Within Stillinger-Weber (force field), cubic ZnS (-3.6% biaxial strain in the (001) plane) is found to have an elastic strain energy of 20.21 meV atom⁻¹ and a mean in-plane stress σ∥ (positive = tensile) of -5.422 GPa. CsCl-type CoAl (+1% biaxial strain in the (110) plane, other dimensions held) was studied in PET-MAD-S 1.6 (machine-learned potential), where its elastic strain energy equals 2.770 meV atom⁻¹ and its mean in-plane stress σ∥ (positive = tensile) equals 3.895 GPa. AlSb in F-43m, no. 216 (+4.5% biaxial strain in the (111) plane, other dimensions held) was studied in MACE-MPA-0 (machine-learned potential), where its elastic strain energy equals 42.02 meV atom⁻¹ and its mean in-plane stress σ∥ (positive = tensile) equals 4.433 GPa. Within GGA-PBE, Hf2SeSF4 in P4/mmm (+5.4% shear strain between [001] and [110]) is found to have an elastic strain energy of 4.804 meV atom⁻¹ and a tangential stress of 1.327 GPa. Within revPBE, Ga6P5As in P3m1, no. 156 (-1% biaxial strain in the (0001) plane) is found to have an elastic strain energy of 2.446 meV atom⁻¹ and a mean in-plane stress σ∥ (positive = tensile) of -1.816 GPa. Within GGA-PBE, zincblende CdTe (-4.5% uniaxial strain along [111]) is found to have an elastic strain energy of 10.82 meV atom⁻¹ and a uniaxial stress (tension positive) of -2.061 GPa. Within LDA, Hg11Ga4P4Cl16 in C2/m, no. 12 (+1% uniaxial strain along [001]) is found to have an elastic strain energy of 0.241 meV atom⁻¹ and a uniaxial stress (tension positive) of 0.233 GPa. Within PET-OMat-S+D3(BJ) (machine-learned potential), MgZnO2 in Cm, no. 8 (+3% biaxial strain in the (001) plane) is found to have an elastic strain energy of 11.54 meV atom⁻¹ and a mean in-plane stress σ∥ (positive = tensile) of 5.000 GPa. Within PET-MAD-S 1.6+D3(BJ) (machine-learned potential), CuAu-ordered GaAlN2 in P-4m2, no. 115 (-3% uniaxial strain along [001]) is found to have an elastic strain energy of 5.175 meV atom⁻¹ and a uniaxial stress (tension positive) of -5.010 GPa. Within r²SCAN, SnSi5C6 in P3m1 (+0.75% biaxial strain in the (10-10) plane) is found to have an elastic strain energy of 1.950 meV atom⁻¹ and a mean in-plane stress σ∥ (positive = tensile) of 3.770 GPa. Ga2AlInAsBi3 in Cm, no. 8 (+2% uniaxial strain along [010], other dimensions held) was studied in GGA-PBEsol, where its elastic strain energy equals 2.693 meV atom⁻¹ and its uniaxial stress (tension positive) equals 1.407 GPa. ScInAlN3 in P3m1, no. 156 (-1% biaxial strain in the (0001) plane) was studied in PET-OMAD-S (machine-learned potential), where its elastic strain energy equals 3.281 meV atom⁻¹ and its mean in-plane stress σ∥ (positive = tensile) equals -5.055 GPa. WS2 in P6_3/mmc, no. 194 (+3% uniaxial strain along [11-20], other dimensions held) was studied in PBE0 (remark: doubtful: it includes the strain energy of another functional's geometry), where its elastic strain energy equals 12.22 meV atom⁻¹. Within PET-OMat-S+D3(BJ) (machine-learned potential), trigonal Te in P3_221, no. 154 (-4.5% uniaxial strain along [1-100], other dimensions held) is found to have an elastic strain energy of 9.961 meV atom⁻¹ and a uniaxial stress (tension positive) of -2.255 GPa. MgVAsO6 in Cm, no. 8 (+0.75% uniaxial strain along [001]) was studied in GGA-PBEsol, where its elastic strain energy equals 0.118 meV atom⁻¹ and its uniaxial stress (tension positive) equals 0.667 GPa. Li4CaN2 in I4_1/amd, no. 141 (+1.2% biaxial strain in the (001) plane) was studied in SevenNet-l3i5 (machine-learned potential), where its elastic strain energy equals 1.486 meV atom⁻¹ and its mean in-plane stress σ∥ (positive = tensile) equals 1.487 GPa. Al8C3Si3 in Cm, no. 8 (+3% biaxial strain in the (001) plane, other dimensions held) was studied in MACE-MPA-0 (machine-learned potential), where its elastic strain energy equals 16.42 meV atom⁻¹ and its mean in-plane stress σ∥ (positive = tensile) equals 5.284 GPa. Within SevenNet-l3i5 (machine-learned potential), SnSi2CGe2 in Imm2, no. 44 (+3% shear strain between [001] and [100]) (remark: doubtful: it relaxed to a cell whose proportions differ from the given one's by over 8%) is found to have an elastic strain energy of 1.984 meV atom⁻¹ and a tangential stress of 1.062 GPa. RbKCl2 in P4/mmm, no. 123 (+1.5% uniaxial strain along [100], other dimensions held) was studied in r²SCAN, where its elastic strain energy equals 0.683 meV atom⁻¹ and its uniaxial stress (tension positive) equals 0.423 GPa. Within PET-OMAD-S (machine-learned potential), Pt4Zn3Ga3 in P2/m, no. 10 (+0.8% biaxial strain in the (001) plane) is found to have an elastic strain energy of 1.302 meV atom⁻¹ and a mean in-plane stress σ∥ (positive = tensile) of 1.590 GPa. Within MACE-MPA-0 (machine-learned potential), SnGeC14 in P-4m2, no. 115 (+0.5% biaxial strain in the (001) plane) is found to have an elastic strain energy of 0.500 meV atom⁻¹ and a mean in-plane stress σ∥ (positive = tensile) of 2.134 GPa. Within GGA-PBE, delafossite CuRhO2 (+3% biaxial strain in the (0001) plane) is found to have an elastic strain energy of 12.79 meV atom⁻¹ and a mean in-plane stress σ∥ (positive = tensile) of 5.557 GPa. Within GGA-PBE, Ga2AlAs3 in P3m1 (+2.4% biaxial strain in the (0001) plane, other dimensions held) is found to have an elastic strain energy of 12.10 meV atom⁻¹ and a mean in-plane stress σ∥ (positive = tensile) of 3.373 GPa. Within GGA-PBEsol, ε-In2S3 (+3% biaxial strain in the (11-20) plane, other dimensions held) (remark: doubtful) is found to have an elastic strain energy of 18.34 meV atom⁻¹. Within GGA-PBEsol, SnSi3O8 in P2/m, no. 10 (+1.6% biaxial strain in the (001) plane, other dimensions held) (remark: doubtful) is found to have an elastic strain energy of 8.040 meV atom⁻¹. 19H-SiC in P3m1, no. 156 (-2.4% biaxial strain in the (0001) plane) was studied in GGA-PBE, where its elastic strain energy equals 23.27 meV atom⁻¹ and its mean in-plane stress σ∥ (positive = tensile) equals -15.41 GPa. Co3NiAl4 in R3, no. 146 (-1% uniaxial strain along [11-20]) was studied in MEAM (force field), where its elastic strain energy equals -5.774 meV atom⁻¹ and its uniaxial stress (tension positive) equals 0.570 GPa. Within GFN1-xTB (tight binding), WMoSe4 in P-6m2 (+0.75% biaxial strain in the (0001) plane) is found to have an elastic strain energy of 1.226 meV atom⁻¹ and a mean in-plane stress σ∥ (positive = tensile) of 1.320 GPa. Within SevenNet-l3i5 (machine-learned potential), Fe7Co in Im-3m (+2% biaxial strain in the (001) plane) is found to have an elastic strain energy of 4.687 meV atom⁻¹ and a mean in-plane stress σ∥ (positive = tensile) of 3.307 GPa. Within PET-OMat-S (machine-learned potential), B1 ScN (+3% biaxial strain in the (001) plane) is found to have an elastic strain energy of 24.27 meV atom⁻¹ and a mean in-plane stress σ∥ (positive = tensile) of 10.48 GPa. Within PET-MAD-S 1.6 (machine-learned potential), ZrVW in Imma, no. 74 (-1.5% biaxial strain in the (001) plane) is found to have an elastic strain energy of 5.782 meV atom⁻¹ and a mean in-plane stress σ∥ (positive = tensile) of -3.605 GPa. TiMo3S8 in P-6m2, no. 187 (-2% biaxial strain in the (0001) plane) was studied in r2SCAN+D3(BJ), where its elastic strain energy equals 13.21 meV atom⁻¹ and its mean in-plane stress σ∥ (positive = tensile) equals -5.835 GPa.